Compound; Symmetry; System; Method; Remark; Result
amorphous oxide with a metal composition of In:Ga:Zn = 2:2:1; -; "In atom (bonded to 5 O; to 4 O without the defect; 2.96 Å from the defect) at interstitial H (charge -1; as a hydroxyl; nearest metals Zn at 2.6 Å, In at 2.7 Å, In at 2.8 Å, In at 3.0 Å and Ga at 3.2 Å)"; r2SCAN; "such values missed their lab check, which had only other elements; a learned potential made the glass; metals trap two of the electrons, and in HSE06 such forms are almost never as stable as charge +1; includes a lasting rearrangement of the glass"; "¹¹⁵In quadrupole coupling C_Q (eQV_zz/h) -152 MHz; EFG tensor asymmetry 0.63"
clean Si(001)-2×1 with −3.0% in-plane biaxial strain; -; neutral Ge atom on Si's site, surface cell area 2.22 nm²; r2SCAN+rVV10; this method missed its lab check; E_seg, 9th → 6th layer (negative if favorable) 0.00 eV
Zn(acac) adsorbed on Pt(111); -; acac: acetylacetonate; rev-vdW-DF2; -; "nearest-neighbour Zn_ads–Pt_surf distance 2.58 Å; nearest-neighbour C_ads–Pt_surf distance 2.19 Å; longest intra-adsorbate C-C bond length 1.50 Å; intramolecular Zn–O bond length of the adsorbed species 2.06 Å; intramolecular C–O bond length of the adsorbed species 1.26 Å"
D022 titanium trialuminide; -; r2SCAN-relaxed structure; HSE06 + Boltzmann transport with a constant mean free path; "the same calculation in r2SCAN missed its lab check; a component's sign depends on the scattering that is assumed"; "ordinary low-field Hall coefficient R_H for B ∥ a at 295 K (negative for electrons) 2.00 ×10⁻¹⁰ m³/C; ordinary Hall resistivity per unit field ρ_H/B at 295 K for weak B along c (negative for electron-like conduction) 2.76 ×10⁻¹⁰ m³/C; orientationally averaged weak-field ordinary Hall coefficient at 295 K 2.26 ×10⁻¹⁰ m³/C"
reaction Ti(HN(CH3)2)(N(CH3)2)(NH)* → Ti(N(CH3)2)(NH)* + HN(CH3)2* on N/Ti-terminated TiN(100); -; -; r2SCAN+rVV10//rev-vdW-DF2; this method puts whole depositions too far uphill; Δ_rE for separately adsorbed species 0.00 eV
one NO molecule on free-standing monolayer h-BN with a triangular nine-atom hole (six B and three N) whose 9 rim atoms each carry one H; -; -; rev-vdW-DF2 on r2SCAN+rVV10 geometries; r2SCAN+rVV10 missed its lab check on the few such cases measured; "adsorption energy (in its physisorption well on the way out, negative if bound) -0.235 eV; adsorption energy (in its physisorption well on the way in, negative if bound) -0.182 eV"
non-crystalline Si3N4 with 4.3 surface NH2 and 4.3 surface NH per square nanometer; -; "MoO2Cl2 adsorbed on a full inhibitor layer of benzoic acid (bound by PhCOOH + NH2* → C7H5O2* + NH3; 4.3 per nm²), 1.16 nm² surface unit cell"; r2SCAN+rVV10; "not checked against measurements; one patch of a glass that a learned potential made; the slab has a lower form"; molecular ΔE_ads (negative for binding) -0.42 eV
O⁻ production by DEA to gas-phase POBr2 with PBr2 as the neutral fragment; -; -; PBE0-D3(BJ)//ωB97X-D3(BJ); not checked against measurements; thermodynamic energy threshold E_thr at 0 K 3.41 eV
InGaZnO4 in a low-density amorphous state at 5.24 g/cm³; -; "In atom (with a share of the trapped electrons; neighbours O at 2.06 and 2.15 Å; H at 1.89 Å; nearest metal In at 2.76 Å; 1.55 Å from the defect) at an O vacancy holding one H (charge -1; as H on metal; the missing O was bonded to 2 In and 2 Zn; nearest metals In at 1.5 Å, In at 2.1 Å, Zn at 2.5 Å, Zn at 2.6 Å and Ga at 3.9 Å)"; HSE06 on r2SCAN geometries; "such values missed their lab check, which had only other elements; a learned potential made the glass; metals trap two of the electrons, and in HSE06 such forms are almost never as stable as charge +1"; "¹¹⁵In quadrupole coupling C_Q (eQV_zz/h) -327 MHz; EFG tensor asymmetry 0.26"
wurtzite aluminum nitride; -; Ga incorporated on the Al sublattice next to a vacant N site, lowest-energy configuration for each charge state; HSE06; not checked against measurements; "lowest principal value of the elastic dipole tensor for q = +1, E_F = E_VBM (positive = expansive) -3.8 eV; second-largest principal value of the elastic dipole tensor P_ij at q = +1 with the Fermi level at the valence band edge (positive sign for expansion) -1.9 eV; P_max(q = +1, E_F = E_VBM), largest eigenvalue of the elastic dipole tensor (positive = expansion) 7.6 eV"
gas-phase negative ion formation via e⁻ + SiOCl2 → SiOCl⁻ + Cl; -; -; ωB97M-V//ωB97X-D3(BJ); not checked against measurements; thermodynamic energy threshold E_thr at 0 K 1.12 eV
bond-breaking step that turns adsorbed SiI4 into adsorbed SiI3 plus iodine adatom on Ni/Si-terminated NiSi(111); -; -; rev-vdW-DF2; not checked against measurements; Δ_rE for separately adsorbed species -1.93 eV
Al2O3 on InGa3Zn2O8 (both amorphous); -; "Ga atom (bonded to 5 O at 1.86 to 2.09 Å; 5.3 Å into the amorphous InGa3Zn2O8 from the interface) in a stack"; HSE06; one small model of the interface; ground-state intrinsic atomic orbital (IAO) charge on the gallium atom 1.02 e
amorphous oxide with a metal composition of In:Ga:Zn = 4:2:3; -; "O atom (bonded to 3 In and 1 Zn; 3.90 Å from the defect) at an O vacancy (charge 0; the missing O was bonded to 2 In and 1 Ga; nearest metals Ga at 1.6 Å, In at 1.8 Å, In at 1.9 Å, In at 3.1 Å and Ga at 3.3 Å)"; LAK on r2SCAN geometries; "such values missed their lab check; a learned potential made the glass"; oxygen-17 quadrupolar coupling C_Q 2.33 MHz
amorphous In-Ga-Zn oxide (In:Ga:Zn = 1:1:4); -; "In atom (neighbours O at 2.10, 2.13, 2.13, 2.17 and 2.19 Å; nearest metal Ga at 2.98 Å; 2.29 Å from the defect) at an O vacancy (charge +2; the missing O was bonded to 1 In, 1 Ga and 1 Zn; nearest metals In at 2.3 Å, Zn at 2.5 Å, Ga at 2.7 Å, In at 3.4 Å and In at 3.5 Å)"; r2SCAN; "not checked against measurements; a learned potential made the glass; without the cell's charged background, about 0.2 eV higher per unit of positive charge; with the core hole its sign may differ"; "In 1s XPS binding energy shift (initial-state approximation) referenced to the mean of all In sites in the defect-free film 0.34 eV; initial-state In 1s core-level binding energy shift relative to the same atom in the defect-free structure 0.60 eV"
4H-silicon carbide; P63mc; migration of the Sb_Si–Va_Si pair, path: the lowest for long-range travel, charge -2; PBEsol; "a rival form or path lies close; the supercell may bias an open shell's anisotropy; not checked against measurements"; "dE_m/dε for in-plane biaxial strain, (001) plane (ε > 0 in tension) 65 meV/%; minimum strain derivative of the migration barrier over orientations, uniaxial stress along [100] (tensile strain positive) -49 meV/%; largest (most positive) strain coefficient of the migration energy among orientations, under uniaxial tension along [100] 176 meV/%"
second transition state in the aqueous cleavage of the Ge-Ge bond of GeH3-GeH3 (a cluster model of germanium) by HF2⁻; -; "3 further explicit waters, etchant at 1 mol/L, direct path with no adduct; at this point: H transfer"; ωB97M-V/SMD//B3LYP-D4; -; "Wiberg bond index of the Ge–Ge bond to the leaving group 0.05; IAO partial charge of the central Ge 0.83 e; net atomic charge of the leaving Ge from IAO population analysis -0.11 e"
gaseous OsI4; -; name: osmium tetraiodide; PBE0-D3(BJ)//ωB97X-D3(BJ); "not checked against measurements; probably a little low, as the bonds to iodine come out too short"; "vertical electron affinity 2.65 eV; anion vertical detachment energy 3.75 eV"
diamond-cubic Ge; Fd-3m; O on Ge's site, charge -1, 1 unpaired electron, O relaxed off the site, like an interstitial beside a vacancy, no free-carrier scattering, 1e20 defects/cm³; PBEsol (partly with r2SCAN force constants) + T-matrix and Boltzmann transport; "the same calculation in r2SCAN missed its lab check on dopants that give free carriers; leaves out scattering by the defect's spin or reorientation; from a small supercell, whose images affect the defect strongly; the host's gap nearly or wholly closes in this functional; rough, as an atom is too loosely held to be harmonic; the force constants are rough; sensitive to a small gap between the defect's levels"; "κ_L reduction at room temperature 65 %; 1/κ_defective − 1/κ_pristine at room temperature 37 m K/kW"
product complex of the gas-phase protolysis Ir(acac)(cod) + HCl → Ir(cod)Cl + Hacac; -; "singlet; Hacac: acetylacetone (enol), acac: acetylacetonate, cod: 1,5-cyclooctadiene"; ωB97X-D3(BJ); -; "S − ΣS(free reactants) at 298 K, 1 bar -133.3 J/(mol K); overall charge on the first reactant's atoms by Hirshfeld (stockholder) partitioning 0.18 e"
a-Ta2O5 slab with 4.7 surface OH per nm²; -; "H2 adsorbed on a full inhibitor layer of butylphosphonic acid (bound by BuPO3H2 + OH* → PC4H10O3* + H2O; 4.7 per nm²), 1.27 nm² supercell, gas pressure 10 Pa"; transition-state theory on optB88-vdW//r2SCAN+rVV10; "r2SCAN+rVV10 missed its lab check on layers' densities and losses; one patch of a glass that a learned potential made; the reference surface relaxed to a lower form; the slab has a lower form"; log10(equilibrium coverage) of the molecularly adsorbed species at 250 °C, as a fraction of sites and with reactions neglected -7.2
Rh; Fm-3m; Cl on Rh's site; RPBE; not checked against measurements; formation energy relative to the most stable Cl site 0.00 eV
tungsten; Im-3m; free-standing 0.62 nm diameter [100] nanowire, periodic cell of 6 atoms, current parallel to the wire, at 300 K; PBEsol on rescaled r2SCAN geometries; "not checked against measurements; very sensitive to the Fermi level"; "conductance in the ballistic limit 5.25 G₀; conductance per unit cross-section in the ballistic limit 1.36 ×10¹⁵ S/m²; conductance per unit cross section relative to bulk in the ballistic limit 1.37; fraction of bulk conductivity at the same constant scattering time 0.686"
polar orthorhombic (Pca21) Hf0.5Zr0.5O2 with Sn on 6.25% of the cation sites; -; stress-free, one quasi-random Hf15Zr15Sn2O64 cell, uniform polarization reversal through the tetragonal structure; HSE06 on r2SCAN+rVV10 geometries; -; theoretical electronic band gap (at the transition state) 5.66 eV
sodium adatom on freestanding polycrystalline-type graphene with a 21.8° tilt grain boundary of pentagon-heptagon (5-7) dislocations; -; -; HSE06+rVV10 on r2SCAN+rVV10 geometries; the same calculation in r2SCAN+rVV10 missed its lab check; "binding energy at the global-minimum site with respect to the free atom, positive if bound 1.34 eV; energy of the transition state for crossing the sheet, with the free atom as zero 9.12 eV; energy at the global minimum site vs. adatom on the pristine sheet -0.55 eV; energy of the penetration transition state referenced to the adatom on the pristine sheet 9.92 eV"
Si dangling bond bonded to two Si atoms and one Ge atom near the interface of a HfO2/SiO2 gate stack on strained Si0.75Ge0.25(001), Si0.75Ge0.25 at the in-plane lattice constant of Si; -; 0.4 Å into the Si0.75Ge0.25 from interface 1, the upper (001) face of Si0.75Ge0.25 against SiO2, total charge 0, reaction: Si-H → H in one of that atom's back bonds; HISS + transition-state theory with a kT/h prefactor; "one path at one site in one model; the same calculation in HSE06 missed its lab check"; "log10 of the forward rate constant (s⁻¹) from the ZPE-corrected barrier at 125 °C -10.0; log10 of the forward rate constant (s⁻¹) from the ZPE-corrected barrier at 400 °C -0.4; log10 of the ZPE-corrected reverse rate constant in s⁻¹ at 125 °C 8.9; log10 of the ZPE-corrected reverse rate constant in s⁻¹ at 400 °C 10.8"
amorphous Si46N32C26H28 (SiCN:H, [H] = 21 at.%); -; one CO2 molecule; transition-state theory on rev-vdW-DF2 on r2SCAN+rVV10 geometries; "not checked against measurements; the glass is a bond-switching model; for the intact gas, which may also react with the glass; may be too low, as a cell with no path isn't counted; uncertain by an order of magnitude or more; a real film may be far more permeable; in some cells the gas reacts beyond the saddle"; "log10 of the permeability coefficient in mol/(m·s·Pa) at infinite dilution and 25 °C, median over 2 simulation cells -41.1; log10 of the permeability coefficient in mol/(m·s·Pa) at infinite dilution and 200 °C, median over 2 simulation cells -31.7; log10 of the permeability coefficient in mol/(m·s·Pa) at infinite dilution and 400 °C, median over 2 simulation cells -26.9"
Fe on Mo's site in free-standing monolayer 2H-MoTe2; -; -; rev-vdW-DF2; -; favoured charge state q for E_F in the middle of the gap 0.00 e
RhAl(110) (Al/Rh termination) with a cyclopentadienyl adlayer; -; 1.01 nm² surface supercell; r2SCAN+rVV10//rev-vdW-DF2; "not checked against measurements; at best metastable in rev-vdW-DF2; a forced packing, past saturation; lies above a mixture of thinner and denser layers in rev-vdW-DF2"; ΔE_f per adsorbate at 4.9 nm^-2 vs. CH4(g) and H2(g), mean 6.68 eV
amorphous SiO2 surface bearing 4.1 OH per square nanometre; -; "etch step (*O)SiF3 + HF(g) + H2O(g) → *OH + H2O(g) + SiF4(g) (HF breaking the last Si-O back bond, with H2O as the proton's relay; once the site has reacted with 2 HF), bonded neighbors of one Si in the initial state: F (1.57 Å), F (1.57 Å), F (1.57 Å), O (1.59 Å), lateral cell area 1.45 nm²"; r2SCAN+rVV10; "not checked against measurements; one patch of a glass that a learned potential made; one site of one small amorphous model; the surface is metastable, as it has a lower form"; "ΔE_co-ads of the two molecules prior to reaction (negative means binding) -1.55 eV; reaction energy from the separated reactants to the separated products -0.07 eV; reaction energy from the separated reactants to the separated products, at the best site found -0.13 eV; reaction energy before product desorption, relative to the separated reactants -1.12 eV; desorption energy of the two gaseous products together 1.05 eV"
process that consumes Co(CO)4(g), 2 SiHCl3(g) and 2 H2(g) to deposit CoSi2(s) and evolve 4 CO(g) and 6 HCl(g); -; -; ωB97M-V with measured sublimation enthalpies and rev-vdW-DF2's formation energy of the solid; this method missed its lab check; enthalpy of reaction at 298 K 3.20 eV
180° domain wall on the (100) plane in tetragonal PbTiO3; -; equibiaxial strain of -1% transverse to the polar axis; PBEsol; not checked against measurements; "σ_DW 280.5 mJ/m²; ΔE‡ for a one-step displacement of the whole domain wall, per wall area 352.6 mJ/m²; polarisation difference between the two domains separated by the wall 224.8 μC/cm²"